Calculated properties

| Formula | Space group | Method | Remark | Result |
|---|---|---|---|---|
| WMo₂O₆ | No. 87 | r2SCAN+U | - | largest atomic moment 1.69 μB; magnetisation 0.00 T; lead of parallel spins over the best other order -33 meV per magnetic atom |
| Sr2NiBi | Pnma | GGA-PBEsol | the magnetic order is undecided | largest atomic moment 0.25 μB; magnetisation 0.03 T; size of the spin polarisation at Fermi level 47 %; lead of parallel spins over the best other order 1 meV per magnetic atom |
| BaAcMgFeO₅ | No. 99 | HSE | - | largest atomic moment 3.74 μB; magnetisation 0.00 T; lead of parallel spins over the best other order -143 meV per magnetic atom |
| KMg₂V₄Si₈O₂₄ | No. 12 | r²SCAN | - | largest atomic moment 1.61 μB; magnetisation 0.00 T; size of the spin polarisation at Fermi level 0.00 %; lead of parallel spins over the best other order -6 meV per magnetic atom |
| BaLa₈ | No. 147 | r2SCAN+rVV10 | the magnetic order is undecided | largest atomic moment 0.14 μB; magnetisation 0.00 T; size of the spin polarisation at Fermi level 0.00 %; lead of parallel spins over the best other order 2 meV per magnetic atom |
| Y₁₁GeW₁₂O₄₈ | No. 1 | r2SCAN+U | the magnetic order is undecided | largest atomic moment 0.81 μB; magnetisation 0.01 T; lead of parallel spins over the best other order -1 meV per magnetic atom |
| Sc₂Ti₂N₃ | No. 12 | r²SCAN | - | largest atomic moment 0.32 μB; magnetisation 0.16 T; size of the spin polarisation at Fermi level 30 %; lead of parallel spins over the best other order 12.5 meV per magnetic atom |
| Ni₃Pt₂Ag₂ | No. 166 | r2SCAN+rVV10 | the magnetic order is undecided | largest atomic moment 0.89 μB; magnetisation 0.00 T; size of the spin polarisation at Fermi level 0.00 %; lead of parallel spins over the best other order -1 meV per magnetic atom |
| CuTa₁₆Mo₇O₄₈ | No. 12 | r2SCAN+U | the magnetic order is undecided | largest atomic moment 1.83 μB; magnetisation 0.00 T; lead of parallel spins over the best other order -12 meV per magnetic atom |
| V₃O₄ | No. 1 | r2SCAN+U | - | largest atomic moment 2.13 μB; magnetisation 0.00 T; lead of parallel spins over the best other order -150 meV per magnetic atom |
| Li₅CoN₃ | No. 12 | r²SCAN | - | largest atomic moment 2.43 μB; magnetisation 0.00 T; lead of parallel spins over the best other order -156 meV per magnetic atom |
| Ni₄RuBe₄Te | No. 129 | r²SCAN | the magnetic order is undecided | largest atomic moment 0.36 μB; magnetisation 0.01 T; size of the spin polarisation at Fermi level 1 %; lead of parallel spins over the best other order -1 meV per magnetic atom |